[AM05] AlGa4PSb4 (#160): formation energy = -0.13 eV per atom
[DD-r²SCANH] Hf3SrBaO8 (#8): theoretical band gap = 7.09 eV
[optB86b-vdW] monoclinic Mo2HfO8 (#15): theoretical band gap = 3.00 eV
[WC] SrNiSn3 (I4mm): DOS within ~0.2 eV of EF = 0.350 states/eV per atom
[GGA-PBEsol] Al7N4Sb3 (#160): formation energy = -0.63 eV per atom
[optB86b-vdW] AlZn2Sc (#123): formation energy = -0.36 eV per atom
[HSE] HgCu2Br2I2 (#1): V/N = 31.8 A^3/atom
[GAM] AuPt2Hf (#123): lowest ω_opt(Γ) (< 0 if imaginary) = 100.7 1/cm
[GGA-PBEsol] In2Fe (#69), lattice fixed to that of FeSn2: net magnetic moment μ = 0.00 μB per atom
[MACE-MPA-0 (machine-learned potential)] SnAg2BeTe2Se2 (#5): formation energy = -0.30 eV per atom
[HSE] HgBeS2 (#26): theoretical smallest direct gap = 2.154 eV
[r²SCAN] Ta2BiInO8 (#2), (001)-plane biaxial strain: -1.6%: lowest ω_opt(Γ) (< 0 if imaginary) = 55.76 1/cm
[GGA-PBEsol] MgCu2SiS2Se2 (Fmm2) (remark: without LO-TO splitting): highest phonon wavenumber at q = 0 (without LO–TO splitting) = 462 1/cm
[WC] Pb4Mg2S3Se3 (C2/m): hole eff. mass (directional harmonic avg.) = 0.241 m_0
[HSE] Al6PtNiRh4 (#139): theoretical band gap = 0.00 eV
[GGA-PBEsol] AlGaInN3 (#8): bulk modulus = 172 GPa
[r²SCAN] BaCaPt2N2 (P-4m2): formation energy = -0.82 eV per atom
[MACE-MPA-0 (machine-learned potential)] GaIn2B2As5 (Cm): polycrystalline P-wave velocity = 4.366 km/s, polycrystalline transverse sound velocity = 2.260 km/s, Debye temperature from elastic constants = 271.1 K
[DFT-LDA] BaCa2Sb2 (P-3m1): theoretical smallest direct gap = 1.342 eV
[WC] AlGa3Sb3N (#25): V/N = 23.2 A^3/atom
[PET-OMAD-S (machine-learned potential)] MgTiRhIn (F-43m): V/N = 16.4 A^3/atom
[SevenNet-0 (machine-learned potential)] Co8Pd (#139), (001)-plane biaxial strain: +2% (remark: without LO-TO splitting): highest phonon wavenumber at q = 0 (without LO–TO splitting) = 257 1/cm
[GFN1-xTB (tight binding)] In2GaP2As (I-4m2): V/N = 25.2 A^3/atom
[PET-OMat-S (machine-learned potential)] Ba4SiGeO8 (#31), under 8 GPa: V/N = 15.5 A^3/atom